First-principles data

Calculations on Si: silicon with 1 Pt and 3 H added, in charge state +1, structure 42484d with PBEsol yield an energy referenced to the starting point of -0.96 eV.
Calculations on KNaO (space group P4/nmm) with r²SCAN yield an enthalpy of formation of -1.3 eV atom⁻¹.
Calculations on the lanthanum titanium germanide LaTiGe (space group I4/mmm) with r2SCAN+rVV10 yield a net spin moment of 0.7 Bohr magnetons per atom.
Calculations on Ti on nitride planes Al·Al·Al·Ga·Al·Al·Al·Al on GaN at −2.4% strain, In in channel plane 2 with PBE (remark: planes in order from the GaN) yield a two-dimensional carrier density n_2D of 18.8 10¹²/cm², an average barrier height of 1.55 eV and a depth of the electron gas of 3.75 Å.
Calculations on the thallium tin oxide Tl2SnO3 (space group Cmcm) with HSE06 yield a theoretical band gap E_g of 1.8 eV.
With r²SCAN, we obtain for the potassium copper scandium sulfide KCuSc2S4 (space group R3m) a mass density of 3.25 g/cm3, an energy above the convex hull of competing phases of 19 meV/atom and a cohesive energy of the solid of 4.83 eV atom⁻¹.
With PBEsol, we obtain for the Cu(111) surface with an additional 2 Cu and 1 Si (configuration 539894) an energy referenced to the starting point of 0.07 eV.
With r2SCAN, we obtain for magnesium-doped CuAlO2 containing 50 mol% CuGaO2, with a dopant concentration of 10^20.14 cm⁻³, after growth in 10^−2 bar of hydrogen at 900 °C, copper share 1 and anion share 0.7 followed by annealing at 600 °C (remark: hydrogen from H2 or its compound with the anion, whichever gives it the lower chemical potential; in holes, at the solubility limit) a doping limit in cm⁻³ (log10) of 20.99.
With PBEsol, we obtain for Hf2PdZn2 intermetallic (space group I4/mmm) an atomic volume of 17 Å³ per atom.
With HSE06, we obtain for LiInGeO4 (space group Pnma) a theoretical band gap E_g of 4.3 eV.
Calculations on the Hf-doped Au Σ5(310) grain boundary with PBE yield a grain boundary formation energy of 0.177 J m⁻², a work of separation of 1.57 J m⁻², a segregation energy ΔE_seg for the least favourably bound solute atom of -0.392 eV and a grain boundary expansion of 1.15 Å.
Calculations on the rhodium platinum germanide RhPtGe (space group Pnma) with r²SCAN yield an enthalpy of formation of -0.4 eV atom⁻¹.